{"compound": "C10H4F3NO2S", "space_group": "P21/c", "system": "pressurized to 4 GPa", "method": "HSE06+D3(BJ)", "lowest optical phonon frequency at Γ (imaginary shown as negative) [cm^-1]": 22.95}
{"compound": "CuCe2O4", "space_group": "I4/mmm", "method": "LDA", "D(E) averaged from about 0.2 eV below to about 0.2 eV above E_F [states/eV per atom]": 1.573, "spin polarization near E_F [%]": 74.56, "max. atomic spin moment m_s [μ_B]": 0.567}